Computed values

HSE06-D3(BJ)//r²SCAN+rVV10 with a CCSD(T) cluster correction gives the reaction SiH3(g) + H* → SiH4(g) (abstraction by a radical) at a surface Si atom on Si(110)-H surface (A = 1.25 nm² per surface cell) (remark: not checked against measurements; the surface has already gained unpaired spins) an adsorption energy before reaction (negative if bound) of -0.10 eV.
r²SCAN+rVV10 gives the etch step (*O)3Si(OH) + HCl(g) → (*O)2SiCl(OH) + *OH (HCl breaking the Si-O back bond) on OH-covered SiO2 (101) surface (α-cristobalite model) with 4.9 (Si-O)3Si-OH groups per nm² (surface area of 1.63 nm² per cell) (remark: not checked against measurements) an adsorption energy before reaction (negative if bound) of -0.43 eV, a reaction energy (from the separated reactants to the product) of 0.82 eV and a reaction energy (from the separated reactants to the product, at the best site found) of 0.02 eV.